crystal	symmetry	system	functional	substitutional energy [eV]
orthorhombic Ti$_2$CaO$_4$	Cmcm, orthorhombic	Re substituting for Ti, 1 out of 12	PET-MAD-S 1.6 (machine-learned potential)	5.54